Q: What does r2SCAN+rVV10 give for triclinic C10H10FeN4O10 in P-1 (external pressure of 1.5 GPa)?
A: The longest N bond length in the first coordination shell is 1.367 Å and the dilatation ΔV/V is -7.963 %.

Q: What does r2SCAN+D3(BJ) give for monoclinic C4H4N6S2 in C2/c (external pressure of 8 GPa)?
A: The longest N bond length in the first coordination shell is 1.356 Å and the dilatation ΔV/V is -21.64 %.

Task: estimate the HSE06+D3 result for monoclinic C10H8N2 in P21/c (external pressure of 3 GPa).
Answer: longest N bond length in the first coordination shell 1.168 Å and dilatation ΔV/V -16.24 %

Q: What does r2SCAN+D3(BJ) give for triclinic C6H6N4O2 in P-1 (-2% (100) biaxial strain)?
A: The longest N bond length in the first coordination shell is 1.337 Å and the strain component in the direction normal to (100) is 1.674 %.

Q: What does r2SCAN meta-GGA give for monoclinic Mo2W3N5 in Cm (+0.5% (001) biaxial strain)?
A: The longest N bond length in the first coordination shell is 2.253 Å and the strain component in the direction normal to (001) is -0.434 %.

Task: estimate the r2SCAN meta-GGA result for Ta3N5 in Cmcm (-1.5% uniaxial strain along [001]).
Answer: longest N bond length in the first coordination shell 2.266 Å and mean lateral strain ε_lat 0.370 %

Q: What does HSE06+D3 give for orthorhombic nitrogen in Cmcm (external pressure of 1.5 GPa)?
A: The longest N bond length in the first coordination shell is 1.102 Å and the dilatation ΔV/V is -18.56 %.

Q: What does r2SCAN meta-GGA give for orthorhombic Hf4N in Cmce?
A: The longest N bond length in the first coordination shell is 2.226 Å.

Q: What does DFT (PBEsol) give for monoclinic WCrN2 in Cm (-2.25% (001) biaxial strain)?
A: The longest N bond length in the first coordination shell is 2.111 Å and the strain component in the direction normal to (001) is 1.490 %.

Task: estimate the r2SCAN+D3(BJ) result for triclinic C4H4GaI3N2 in P-1 (external pressure of 6 GPa).
Answer: longest N bond length in the first coordination shell 1.332 Å and dilatation ΔV/V -23.29 %

Task: estimate the DFT (PBEsol) result for monoclinic Al2Ga3N4Sb in Cm (+1% (001) biaxial strain).
Answer: longest N bond length in the first coordination shell 2.062 Å and strain component in the direction normal to (001) -1.008 %

Q: What does r2SCAN meta-GGA give for monoclinic AlGaIn4N3As3 in Cm (external pressure of 5 GPa)?
A: The longest N bond length in the first coordination shell is 2.311 Å and the dilatation ΔV/V is -5.035 %.